When a rhombohedral Y6WO12(0001) slab (#148) is calculated with r²SCAN, the ionization potential (IP) is 6.16 eV.

We ran r2SCAN+U on the (112) surface of NdVO3 (P21/m) (remark: 4f levels left out) and found that its ionization potential (IP) is 4.39 eV.